First-principles data

crystal, space group, functional, remark, mixing energy relative to Ba3PbO5 and Sr3PbO5 in the P-43m structure [meV per atom]
BaSr2PbO5, P-42m, rev-vdW-DF2, doubtful: it includes the strain energy of another functional's geometry, 3.800
Ba2SrPbO5, P-42m, MS1, doubtful: the cell and its end members may not have kept one structure, 1.572